DFT results

formula, symmetry, theory, remark, mixing enthalpy with respect to Fm-3m Mg2Pt6B and Fm-3m Mg2Pd6B [meV atom⁻¹]
Mg2Pd4Pt2B, I4/mmm, HSE06, doubtful: it includes the strain energy of another functional's geometry, -11.42
tetragonal PtPd5Mg2B, I4mm, sX-LDA, doubtful: it includes the strain energy of another functional's geometry, -11.37
tetragonal Pt4Pd2Mg2B, I4/mmm, LDA, doubtful: it includes the strain energy of another functional's geometry, -15.47